Within GFN1-xTB (tight binding), orthorhombic AlGa2BP4 (Amm2) (-1.5% [010] uniaxial strain) is found to have a cell volume per atom of 19.5 Å³ per atom.
Within r2SCAN, monoclinic CaGeSe2 (Pm) is found to have a cell volume per atom of 25.5 Å³ per atom.